compound; space group; case; theory; remark; result
YPt2Al3; P-3m1; -; DFT (PBEsol); doubtful; density of states within about 0.4 eV of the Fermi level 0.381 states/eV per atom
WSSe; Pnma; sheet, 3-layer; DFT-LDA; -; electron affinity 4.08 eV
Zr5TiSn2; Pm; -; BEEF-vdW; -; formation energy -0.30 eV/atom
Sn4Ge5Si7; P3m1; neutral Ge vacancy defect (site 5 of 5), 48-site supercell, all Δμ = 0 relative to the elemental phases; r2SCAN meta-GGA; doubtful; formation energy 1.24 eV
MgTiNi2Bi2; I-42d; -; DFT (PBEsol); -; volume 18.7 Å³/atom
K2NbCl6; P4/mnc; Br incorporated on the Cl sublattice (1-fold site), 1/24 substitution; SevenNet-l3i5 (machine-learned potential); -; substitution energy 0.38 eV
Ga3B2NP4; R3m; (11-20) face, 3.4 Å thick; WC; -; electron affinity 3.82 eV
melilite-type Sr2CuSi2O7; -; -; DFT (PBEsol); -; "shear modulus (Hill average) 38.42 GPa; Young's modulus (Hill average) 101.3 GPa; elastic constant C11 158.3 GPa; elastic constant C12 82.41 GPa; elastic constant C13 57.46 GPa; elastic constant C33 132.3 GPa"